Calculated properties

MEAM (force field) predicts that the (111) surface of fluorite-type PtAl₂ (17.0 Å thick film) has a surface energy of 0.6 J/m².